C<sub>16</sub>H<sub>22</sub>Se<sub>8</sub> (space group No. 2) by rVV10 (remark: doubtful: the gap is so narrow that the bands may be inverted) => mean electron mass 0.80 m_e